DFT results

With RPBE//rev-vdW-DF2, we obtain for MoOI<sub>3</sub> on Si-terminated Mo<sub>3</sub>Si(110) (remark: the same calculation in rev-vdW-DF2 missed its lab check) an adsorption energy (negative if bound) of -1.94 eV and a formation energy (against Mo(s), HI(g), H2O(g) and H2(g)) of -2.90 eV.
With LAK ΔSCF on r2SCAN geometries, we obtain for an O atom (bonded to 1 Ti at 1.96 Å and 2 Hf at 2.00 to 2.13 Å; 2.7 Å from the defect's centre; 1.9 Å into the amorphous HfO2 from the electrode's outer plane) at interstitial F (1.8 Å into the amorphous HfO2 from the electrode's outer plane) in a stack of amorphous HfO2 and amorphous SiO2 between TiN(001) electrodes with 1.7 more O per nm² (remark: atoms' shifts narrowly missed their lab check; one small model of the interface; includes a wider rearrangement of the stack; the shift's zero is unsure by a few tenths of an eV) a core-level O 1s binding-energy shift (relative to the mean line 3 to 5.5 Å from the metal in the amorphous HfO2 without the defect) of -0.94 eV.
Calculations on antipolar orthorhombic (Pbca) ZrO2 with Sn on 6.25% of the cation sites and uncompensated vacancies on 3.12% of the O sites (stress-free, one quasi-random Zr30Sn2O62 cell) with PBEsol (remark: not checked against measurements) yield an energy relative to the polar Pca21 phase of -7.0 meV per formula unit.
With HSE06 (partly with r2SCAN force constants) + T-matrix, we obtain for Nb on Si's site in diamond cubic Si (Fd-3m) (charge +1, Nb relaxed off the site) (remark: not checked against measurements; from a small supercell, whose images affect the defect strongly) a resonant phonon-scattering frequency of 3.0 THz.
With B2GP-PLYP-D3(BJ)//ωB97X-D3(BJ), we obtain for the gas-phase dissociative electron attachment e⁻ + Ge(GeH3)Cl3 → Ge(GeH3)Cl2⁻ + Cl (remark: not checked against measurements) a thermochemical threshold energy at 0 K of 0.80 eV.
With PBEsol, we obtain for perovskite SrTiO3 ((001) film at +0.5% biaxial strain, space group Ima2, pseudocubic axes a ≤ b, single domain at 0 K and fixed strain) (remark: the same calculation in r2SCAN+rVV10 missed its lab check; the cell is polar, so this may be a frozen ferroelectric's response; its symmetry isn't settled; omits the quantum motion that keeps real SrTiO3 non-polar) a permittivity between fields of ±1 MV/cm (normal to the film) of 203, a polarization induced by 1 MV/cm (normal to the film) of 17.89 μC/cm² and an energy density stored at 1 MV/cm (normal to the film) of 5.77 J/cm³.
Calculations on the aqueous cleavage of the Si-Si bond of Si(OH)F2-SiH3 (a cluster model of silicon) by HF2⁻ (3 further explicit waters, etchant at 1 mol/L, associative path) with DLPNO-CCSD(T)/CBS//B3LYP-D4 plus ωB97M-V/SMD solvation (remark: this method missed its lab check; the change with temperature is unreliable) yield a log10 of the Eyring rate per bond in s⁻¹ (80 °C, 1 mol/L of etchant) of 2.6.
With PBE0-D4//rev-vdW-DF2, we obtain for solid Mg(C8H21N2Si)2 (C8H21N2Si has SMILES CN(C)CCC[N-][Si](C)(C)C) (molecular crystal, space group P-1, Z = 4 in the primitive cell) (remark: the same calculation in rev-vdW-DF2 missed its lab check on differences between like compounds) a static sublimation energy (no vibrations) of 106.5 kJ/mol, a sublimation enthalpy at 298 K (estimated as the static energy minus 2RT) of 101.5 kJ/mol and a D4 dispersion part of the static sublimation energy of 115.7 kJ/mol.
Calculations on the reaction MoF6 → MoF5* + F* at a full inhibitor layer of butylphosphonic acid (bound by BuPO3H2 + OH* → PC4H10O3* + H2O; 5.4 per nm²) on amorphous Al<sub>2</sub>O<sub>3</sub> surface with an OH density of 7.2 nm⁻² (A = 1.11 nm², P = 10 Pa) with transition-state theory on r2SCAN+rVV10 (remark: not checked against measurements; from a constrained structure, not a true saddle; one patch of a glass that a learned potential made; the reference layer relaxed to a lower form; the slab has a lower form; with estimated vibrations) yield a log10 of the prefactor of the reaction from the adsorbed state in s⁻¹ (400 °C) of 10.3 and a log10 of the rate constant of the reaction from the adsorbed state in s⁻¹ (400 °C) of -30.2.
Calculations on LiRhIn2 (Fm-3m) (averaged over orientations, single crystal with fully diffuse surfaces) with RPBE + a Boltzmann size-effect model (remark: not checked against measurements; its bulk resistivity comes from a calculation that missed its lab check) yield a square-wire resistivity at 295 K (5 nm wide) of 29.2 μΩ cm, a square-wire resistivity at 295 K (10 nm wide) of 19.6 μΩ cm, a square-wire resistivity at 295 K (20 nm wide) of 14.8 μΩ cm and a square-wire resistivity at 295 K (50 nm wide) of 12.1 μΩ cm.
Calculations on gaseous GeMe3⁻ (singlet, anion of: trimethylgermanium) with ωB97X-D3(BJ) yield a Hirshfeld charge on the Ge atom of -0.15 e and a Hirshfeld charge on each methyl ligand of -0.28 e.
Calculations on the reaction In(NMe2)* + 2 F* → In vacancy + InF2(NMe2)(g) at a top In atom (originally bonded to 3 O and 3 F) on In<sub>2</sub>O<sub>3</sub>(111) (bixbyite, Ia-3, fluorinated surface, 3.4 F/nm²) (1.78 nm² surface cell) with HSE06-D3(BJ)//r2SCAN+rVV10 (remark: not checked against measurements) yield a desorption energy of the etch product of 5.84 eV.